First-principles data

| compound | system | theory | remark | result |
|---|---|---|---|---|
| one Na atom on free-standing monolayer 1H-MoSe2 with two neighbouring empty Se columns | where it lands | r2SCAN+rVV10 | this method missed its lab check | perpendicular distance from the mid-plane of the sheet 3.03 Å |
| a-In–Ga–Zn–O with cation ratio In:Ga:Zn = 3:1:1 | Zn atom (bonded to 5 O; 3.36 Å from the defect) at an O vacancy holding one H (charge +1; as H on metal; the missing O was bonded to 2 In and 1 Zn; nearest metals In at 1.8 Å, Zn at 1.9 Å, In at 2.1 Å, In at 3.3 Å and Zn at 3.4 Å) | r2SCAN | not checked against measurements; a learned potential made the glass; includes a lasting rearrangement of the glass; without the cell's charged background, about 0.2 eV higher per unit of positive charge; with the core hole its sign may differ | initial-state Zn 1s binding energy relative to the average for zinc in the defect-free film -0.11 eV; Zn 1s binding energy shift in the initial-state approximation, relative to the same atom without the defect 0.09 eV |
| cyclo[C(CHC)CH(O)CHCHCHCH]* → cyclo[C(CHC)CH(O)CCHCHCH]* + H* on Ru(10-15) | - | RPBE//rev-vdW-DF2 | not checked against measurements | reaction energy for separately adsorbed reactants and products 0.84 eV |
| bare NiSi(010), in the setting Pnma, whose b is the shortest axis | inhibitor layer of aniline (bound by aniline → C6H6N* + H*), 1.13 nm² cell | RPBE//r2SCAN+rVV10 | r2SCAN+rVV10 missed its lab check on layers' densities and losses; the slab has a lower form | incremental reaction energy per molecule from 0 to 0.9 molecules per nm² -0.50 eV; incremental reaction energy per molecule from 0.9 to 1.8 molecules per nm² -0.14 eV; incremental reaction energy per molecule from 1.8 to 2.7 molecules per nm² 0.84 eV; incremental reaction energy per molecule from 2.7 to 3.5 molecules per nm² 1.20 eV |